Calculated properties

1. monoclinic Ag2InGaSe2Te2 (100) surface in C2, 6.2 Å thick: r2SCAN+D4 (remark: doubtful: it includes the strain energy of another functional's geometry) specific surface energy 0.6 J/m^2
2. hexagonal PdAu3Cu2In3 (10-10) surface in P-62m, 6.6 Å thick: r2SCAN+SOC (remark: doubtful: it includes the strain energy of another functional's geometry) specific surface energy 1.0 J/m^2
3. orthorhombic CaYIr2Ga (010) surface in Imm2, 8.6 Å thick: DFT-r2SCAN specific surface energy 1.5 J/m^2
4. monoclinic Pd4CuSn (010) surface in C2/m, 17.2 Å thick: DFT-PBEsol specific surface energy 1.7 J/m^2
5. L12 Fe3Ni (111) surface in Pm-3m, 8.0 Å thick: DFT-PBEsol specific surface energy 2.6 J/m^2
6. orthorhombic BaCaCdAsBi (100) surface in Cmc2_1, 4.6 Å thick: DFT-PBEsol specific surface energy 0.6 J/m^2
7. orthorhombic Mg4La2NiAu (110) surface in Amm2, 9.7 Å thick: DFT-HSE06 (remark: doubtful: it includes the strain energy of another functional's geometry) specific surface energy 1.1 J/m^2
8. tetragonal Zr2PdGa (110) surface in P4/mmm, 8.5 Å thick: DFT-r2SCAN specific surface energy 1.6 J/m^2
9. monoclinic Ta3Mo (100) surface in P2_1/m, 10.6 Å thick: mBEEF (remark: doubtful: it includes the strain energy of another functional's geometry) specific surface energy 2.9 J/m^2
10. PbFCl-type cerium oxychloride (100) surface, 6.0 Å thick: DFT-PBEsol specific surface energy 0.8 J/m^2
11. monoclinic InGa3P2As2 (010) surface in Cm, 8.0 Å thick: DFT-r2SCAN specific surface energy 0.7 J/m^2
12. monoclinic KGaSe2 (001) surface in C2/c, 16.1 Å thick: optB88-vdW (remark: doubtful: it includes the strain energy of another functional's geometry) specific surface energy 0.4 J/m^2